First-principles data

O at the Σ3 (112)[1-10] symmetric tilt grain boundary in fcc Ir, 1.38 solute atoms per nm² by DFT-r2SCAN (remark: this method missed its lab check) → segregation energy from its most stable site in bulk Ir (negative if bound) (most stable site) -0.66 eV